Computed values

RPBE//rev-vdW-DF2 run on Ir(100) slab with a NH adsorbate layer, lateral cell area: 1.19 nm² (remark: the surface itself rearranges; at best metastable in rev-vdW-DF2; a forced packing, past saturation) finished: mean formation energy per adsorbate (14.3 per nm², against NH3(g) and H2(g)) = 1.16 eV
RPBE//rev-vdW-DF2 run on CHC overlayer on the Al/Cu-terminated η2-CuAl(001) surface, indexed with b < c < a, lateral cell area: 1.23 nm² (remark: not checked against measurements; the surface itself rearranges; at best metastable in rev-vdW-DF2; may be far too high, as forms that rebuild the surface were set aside) finished: mean formation energy per adsorbate (12.2 per nm², against CH4(g) and H2(g)) = 4.74 eV